Q: What does PBEsol+DMFT give for hexagonal Fe12Hf2P7 in P-6?
A: The largest long-lived d-shell local moment in the paramagnetic state is 0.456 μB and the largest instantaneous d-shell magnetic moment is 1.806 μB.